Calculated properties

With r2SCAN+rVV10, we obtain for tris(dimethylamino)silane adsorbed on amorphous SiO2 with 4.1 OH per nm² (1.45 nm² cell) (remark: not checked against measurements; one patch of a glass that a learned potential made; the slab has a lower form) a molecular ΔE$_{ads}$ (negative for binding) of -1.26 eV.
With rev-vdW-DF2//r2SCAN+rVV10, we obtain for tetrakis(dimethylamido)zirconium adsorbed on a full inhibitor layer of acetylacetone (enol) (bound by Hacac → C5H7O2* + ½ H2; 2.7 per nm²), less one molecule per cell, on clean (111) surface of copper (1.48 nm² cell) (remark: not checked against measurements; the inhibitors move aside, over an unknown barrier) a molecular ΔE$_{ads}$ (negative for binding) of -0.57 eV.
Calculations on HfCl4 adsorbed on a full inhibitor layer of dichlorodimethylsilane (bound by SiMe2Cl2 → SiC2H6* + 2 Cl*; 2.0 per nm²) on clean (110) surface of tungsten (1.48 nm² cell) with optB88-vdW//r2SCAN+rVV10 (remark: not checked against measurements; the inhibitors move aside, over an unknown barrier) yield a molecular ΔE$_{ads}$ (negative for binding) of -1.15 eV.
Calculations on tricarbonyl(trimethylenemethane)ruthenium adsorbed on amorphous Ta$_2$O$_5$ surface bearing 4.7 OH groups per nm² (1.27 nm² cell) with rev-vdW-DF2//r2SCAN+rVV10 (remark: not checked against measurements; one patch of a glass that a learned potential made; the slab has a lower form) yield a molecular ΔE$_{ads}$ (negative for binding) of -0.75 eV.
Calculations on tricarbonyl(trimethylenemethane)ruthenium adsorbed on a full inhibitor layer of HCOOH (bound by HCOOH + NH2* → CHO2* + NH3; 4.3 per nm²) on amorphous Si$_3$N$_4$, surface groups: 4.3 NH$_2$/nm² + 4.3 NH/nm² (1.16 nm² cell) with ωB97M-V//r2SCAN+rVV10 (remark: not checked against measurements; one patch of a glass that a learned potential made; the slab has a lower form) yield a molecular ΔE$_{ads}$ (negative for binding) of -0.67 eV.
Calculations on H2 adsorbed on H-capped silicon (100)-(2×1) surface, one H on each atom of the dimers (1.18 nm² cell) with r2SCAN+rVV10 (remark: not checked against measurements) yield a molecular ΔE$_{ads}$ (negative for binding) of -0.04 eV.
Calculations on (cyclopentadienyl)tris(dimethylamido)hafnium adsorbed on a full inhibitor layer of hexafluoroacetylacetone (enol) (bound by Hhfac → C5HO2F6* + ½ H2; 2.5 per nm²), less one molecule per cell, on clean (0001) surface of ruthenium (1.57 nm² cell) with rev-vdW-DF2//r2SCAN+rVV10 (remark: not checked against measurements) yield a molecular ΔE$_{ads}$ (negative for binding) of -2.12 eV.
Calculations on H2 adsorbed on amorphous HfO$_2$ (6.7 OH/nm²) after dissociative adsorption of MoF$_6$ to MoF$_5$* and F* (one surface O transferred to Mo in the relaxed product) (1.19 nm² cell) with rev-vdW-DF2//r2SCAN+rVV10 (remark: not checked against measurements; one patch of a glass that a learned potential made; the precursor's own reaction is doubtful) yield a molecular ΔE$_{ads}$ (negative for binding) of -0.06 eV.